DFT results

## clean AlN(10-10) surface, ordered monolayer of the amine C12H27N (R-NH2 → RNH2*, R = dodecyl)
optB88-vdW on rev-vdW-DF2 geometries results
remark: this kind of calculation missed its lab check; at one density or more, protons moved, so the layer isn't quite the equation's product
surface coverage that minimizes the energy per molecule (out of 2.59, 3.24 and 4.32): 2.59 molecules/nm²

## amorphous Ga-Zn oxide (Ga:Zn = 1:5), O atom (bonded to 4 Zn at 1.94 to 1.97 Å), defect-free, quenched sample 3
HSE06 on r2SCAN geometries results
remark: such values missed their lab check; a learned potential made the glass
C_Q(¹⁷O): 1.77 MHz

## Fe_4 on single-layer MoSe2, most favorable adsorption geometry found, cluster unreacted with the surface
r2SCAN+rVV10 results
remark: this method missed its lab check; rests on an intact structure that is metastable against reacting with the surface
Eb/n relative to isolated adatoms (positive = attractive): 0.84 eV
E_(N−1) + E1 − EN (adsorbed clusters and isolated adatom): 1.71 eV
ΔE per atom relative to bulk metal: 2.38 eV
binding energy per atom relative to free atoms (positive = bound): 2.50 eV
energy to split into supported clusters of 2 and 2 atoms: 2.68 eV

## monoclinic hafnium oxide (P21/c), vanadium incorporated on the hafnium sublattice, charge -1, spin 1, about C1 symmetry, nucleus: O with 3 Hf at 2.12 to 2.18 Å and 1 V at 2.30 Å, 2.3 Å from the atom with the most spin
r2SCAN on HSE06 geometries results
nuclear quadrupole coupling constant of ¹⁷O: -0.43 MHz
net spin within the atom's Voronoi cell: -0.002 electrons

## near-interface Si-O bond in amorphous SiO2/β-Ga2O3(-201), 1.7 Å into the amorphous SiO2 from interface 1, total charge 0, reaction: Si-O + HF → Si-F + H-O
RPBE results
remark: one path at one site in one model; the bonds that change differ from those named; an end point may not be fully relaxed; the reactants have a lower arrangement; not checked against measurements
ΔE_rxn: -0.79 eV

## Ge(110) capped by a monolayer of H, one on each topmost Ge, etch step (*Ge)(*GeH)2GeH + F(g) → (*Ge)(*GeH)2Ge• + HF(g) (F• taking H), cell area 1.36 nm²
r2SCAN+rVV10 results
remark: not checked against measurements
reaction energy from the separated reactants to the separated products: -2.84 eV
ΔE_rxn (separated reactants → adsorbed products, before desorption): -3.05 eV
desorption energy of the volatile product: 0.21 eV

## aqueous cleavage of the Ti-N bond of Ti(NH2)3-NHTi(NH2)3 (a cluster model of a nitrogen-rich nitride of Ti) by HO2⁻ (keeping its O-O bond), with 3 extra explicit water molecules and 1 M etchant, route where the new group first attaches to the metal
ωB97M-V/SMD//B3LYP-D4 results
remark: this method missed its lab check; the metal has fewer neighbors than in many solids, so may react far more easily than its film; the metal may hold too few waters; ωB97M-V's barriers on metals are below measured ones; forms with a further bridge, which can be much lower, were left out
ΔG‡(25 °C, largest rise from reactants or any earlier minimum): 45.9 kJ/mol
log₁₀(k_TST/s⁻¹) per bond (25 °C, [etchant] = 1 M): 4.8

## zincblende Si0.5Ge0.5 (F-43m), boron incorporated on the silicon sublattice complexed with a silicon vacancy defect, ordered phase of the alloy, net charge 0, Cs point symmetry
PBEsol at r2SCAN's lattice results
remark: the cell may be too small; may depend on the cell's size and k-points
average distance between the defect B atom and 4 neighboring Ge atoms: 2.131 Å

## amorphous oxide with a metal composition of In:Ga:Zn = 2:3:1, Zn atom (bonded to 4 O at 1.94 to 2.12 Å), defect-free quenched configuration #6
DFT-r2SCAN results
remark: such values missed their lab check; a learned potential made the glass
⁶⁷Zn quadrupole coupling constant (C_Q): 23.7 MHz
EFG tensor asymmetry: 0.66

## ordered Hf0.5Zr0.5O2 (Pc), aluminum incorporated on the hafnium sublattice complexed with tantalum incorporated on the hafnium sublattice, polar orthorhombic phase, Hf and Zr in alternate (001) planes, charge +1, spin 1/2, about C1 symmetry, nucleus: Zr with 7 O at 2.01 to 2.37 Å, 2.37 Å from the atom with the most spin
r2SCAN on HSE06 geometries results
remark: the isotropic part is numerically unsure by about 3 MHz; the isotropic part lacks core polarization; in a test radical the isotropic part was over 25% off the all-electron value
isotropic component of the ⁹¹Zr hyperfine tensor: 3.22 MHz

## cubic GaSb (gallium antimonide) (F-43m), tensile axis ∥ [221], all other σij = 0
DFT-r2SCAN results
Cauchy stress at 15% tensile strain: 9.27 GPa
Cauchy stress at 17.5% tensile strain: 9.72 GPa
Cauchy stress at 20% tensile strain: 9.79 GPa
Cauchy stress at 21.2% tensile strain: 9.78 GPa
Cauchy stress at 22.5% tensile strain: 9.10 GPa

## the reactant complex of the gas-phase protolysis MoOF4 + (CH3)3CNH2 → MoO((CH3)3CNH)F3 + HF, singlet
ωB97X-D3(BJ) results
r_H–F (bond formed during the reaction): 2.57 Å
Mayer bond order of the new H–F bond made by the reaction: 0.00

## interstitial Na near the a-HfO2/a-InGaZn4O7 interface, 1.0 Å into the amorphous InGaZn4O7 from interface 2, bonded to 6 O + 1 Zn at charge +1, Fermi level at the VBM of amorphous InGaZn4O7, against bcc Na
DFT-r2SCAN results
remark: one site in one model; includes a wider rearrangement of the stack; the defect moves or rebonds away from this site; not checked against measurements
defect formation energy E_f for q = +1: -2.80 eV

## amorphous In-Ga oxide (In:Ga = 1:2), O atom (bonded to 1 In and 2 Ga at 1.82 to 2.19 Å), defect-free, quenched sample 4
HSE06 on r2SCAN geometries results
remark: such values missed their lab check; a learned potential made the glass
C_Q(¹⁷O): 6.34 MHz

## monoclinic (P21/c) Hf0.5Zr0.5O2 with uncompensated vacancies on 1.56% of the O sites, clamped to the polar phase's (001) plane at 0% biaxial strain, in its own lowest orientation, one quasi-random Hf16Zr16O63 cell
HSE06 on r2SCAN+rVV10 geometries results
remark: not checked against measurements
HOMO offset relative to the polar Pca2_1 film, with levels aligned at the anions: -0.06 eV
ΔEC relative to the polar Pca21 film (aligned at the anions): -0.09 eV

## amorphous Zn2SiO4, reaction Zn-O + HCl → Zn-Cl + H-O of one molecule with one Zn-O bond, at one 1.92 Å bond picked for a low transition state and for a low product, with the attacked Zn bonded to 4 O, and the leaving O to 1 Si and 2 Zn at angles of 94° and 153° to the bond
PBE0-D3(BJ) on r2SCAN+rVV10 geometries results
remark: the same calculation in r2SCAN+rVV10 missed its lab check on reaction energies; a learned potential made the glass; other bonds change too; the search is unsure in glasses with a metal; the molecule splits at another bond first; the attacked bond doesn't fully break; counted from a lower form of the glass
product-state energy with the free molecule plus empty glass as the zero of energy (negative = more stable): -2.17 eV